| crystal | functional | result |
|---|---|---|
| monoclinic As₂Te₃(001)/orthorhombic YF₃(111) interface | r²SCAN+rVV10 with HSE06 band edges | Ev(As₂Te₃) - Ev(YF₃) 5.12 eV; Ec(As₂Te₃) - Ec(YF₃) -4.53 eV |
| monoclinic ZnWO₄(110)/orthorhombic BaMgF₄(010) interface, lattice match 2 | r²SCAN+rVV10 with HSE06 band edges | Ev(ZnWO₄) - Ev(BaMgF₄) 2.50 eV; Ec(ZnWO₄) - Ec(BaMgF₄) -2.61 eV |
| P-3m1 MgBe2N2(10-11) on Fm-3m NiO(100) | r²SCAN+rVV10 with HSE06 band edges | Ev(MgBe₂N₂) - Ev(NiO) 0.980 eV; Ec(MgBe₂N₂) - Ec(NiO) 1.78 eV |
| monoclinic XeF₄(100)/c-BN(110) interface | r²SCAN+rVV10 with HSE06 band edges | Ev(XeF₄) - Ev(BN) -0.399 eV; Ec(XeF₄) - Ec(BN) -1.54 eV |